Simulation summary

crystal, symmetry, system, functional, remark, result
Sc2CrC3, Pbam, -, r2SCAN, -, spin stiffness D 285 meV Å²; Aex 1.9 pJ/m
TlCd(NO₂)₃, R3, "interstitial Cd, at the chemical potentials of the host's decomposition phases", r²SCAN with HSE06 band edges, further charges may be stable, formation energy in the +2 charge state with the Fermi level at the valence band maximum -0.17 eV
LuAuSi, P-6m2, 197Au Mössbauer spectrum, r2SCAN, -, electric quadrupole splitting at the gold nucleus 1.51 mm/s; main component Vzz of the EFG tensor at Au 14.2 ×10²¹ V/m²; asymmetry parameter of the electric field gradient at Au 0.00
MnHfO₄, P2/c, -, r²SCAN + spin-orbit coupling, -, Mn orbital magnetic moment (spin quantization axis along b) -0.019 μB; orbital magnetic moment of manganese with spins along [0.09 0 1] -0.018 μB
TiFe5, Cmmm, -, r²SCAN + spin-orbit coupling, -, orbital magnetic moment of titanium with spins along the a axis -0.019 μB; Ti orbital magnetic moment (spin quantization axis along b) -0.019 μB
Cs₂CrTe₃O₁₂, R-3m, -, r²SCAN + spin-orbit coupling, -, orbital magnetic moment of chromium with spins along [0.13 0.25 1] -0.045 μB; orbital magnetic moment of chromium with spins along the a axis -0.036 μB
Zr2CoRu, P4/mmm, -, r²SCAN + spin-orbit coupling, -, Zr orbital moment for magnetization along the c axis -0.005 μB; orbital magnetic moment of zirconium with spins along the a axis -0.006 μB
rhombohedral lanthanum aluminium oxide, R-3c, Si–N defect pair (Si_Al–N_O), HSE06, -, binding energy (positive means attraction) for EF at midgap 0.49 eV; binding energy (positive means attraction) for EF at the CBM 0.49 eV
CuAu-ordered copper aluminum selenide, -, -, r²SCAN+rVV10, -, rms thermal displacement of Cu atoms parallel to c at 298 K 0.163 angstrom; rms thermal displacement of Cu atoms normal to the c axis at 298 K 0.149 angstrom; rms thermal displacement of Al atoms parallel to c at 298 K 0.140 angstrom; rms thermal displacement of Al atoms normal to the c axis at 298 K 0.101 angstrom; rms thermal displacement of Se atoms parallel to c at 298 K 0.129 angstrom; rms thermal displacement of Se atoms normal to the c axis at 298 K 0.119 angstrom
NiAu4, C2/m, -, r2SCAN, -, ΔHf 0.1 eV/atom
SrAuAl, P63/mmc, -, r2SCAN, -, magnitude of the Au quadrupole coupling constant 360 MHz; highest Au NQR frequency 180 MHz
Ba₃Sr₂As₃, P6₃/mcm, -, r²SCAN+rVV10, -, hole eff. mass (ab plane) 1.4 m₀; effective mass of holes in the c direction 2.8 m₀
CoTe, P63/mmc, -, r²SCAN + spin-orbit coupling, -, MAE per unit volume 3.57 MJ/m³; magnetic anisotropy energy (MAE) 0.83 meV per magnetic atom
Sr₃Au₂In₉, Immm, 197Au Mössbauer parameters, r2SCAN, -, electric quadrupole splitting at the gold nucleus -0.54 mm/s; main component Vzz of the EFG tensor at Au -5.03 ×10²¹ V/m²; asymmetry parameter of the electric field gradient at Au 0.26
LuNpON, Pmma, -, r2SCAN, -, PDOS(EF) of lutetium 5d orbitals per eV per atom of Lu 0.11; PDOS(EF) of lutetium 4f orbitals per eV per atom of Lu 0.002; PDOS(EF) of neptunium 6d orbitals per eV per atom of Np 0.24; PDOS(EF) of neptunium 5f orbitals per eV per atom of Np 0.25; PDOS(EF) of oxygen 2p orbitals per eV per atom of O 0.034; PDOS(EF) of nitrogen 2p orbitals per eV per atom of N 0.029
Ni₄PtZn₃, Pmma, -, r2SCAN, -, main component Vzz of the EFG tensor at Pt 3.78 ×10²¹ V/m²; asymmetry parameter of the electric field gradient at Pt 0.41